crystal & functional & remark & result \\
\hline
the reaction MoO2(CH3)Cl* → MoO2Cl* + CH3* on Mo(321) & harmonic transition-state theory on RPBE//rev-vdW-DF2 & the barrier may be too low, as DFT didn't follow the whole path & log10 of the forward rate constant in s⁻¹ at 200 °C 10.1; log10 of the forward rate constant in s⁻¹ at 300 °C 10.6; log10 of the forward rate constant in s⁻¹ at 400 °C 10.9; log10(k_rev/s⁻¹) at 300 °C, per site at unit coverages 3.4 \\
the reaction CH3CH2OH* + F* → CH3CH2O* + HF* on Ru(0001) & harmonic transition-state theory on optB88-vdW//rev-vdW-DF2 & the same calculation in rev-vdW-DF2 missed its lab check on barriers; a lower minimum lies just before the saddle & base-10 logarithm of the per-site forward rate constant in s⁻¹ at 200 °C and unit coverages 11.6; base-10 logarithm of the per-site forward rate constant in s⁻¹ at 300 °C and unit coverages 11.8; base-10 logarithm of the per-site forward rate constant in s⁻¹ at 400 °C and unit coverages 12.0 \\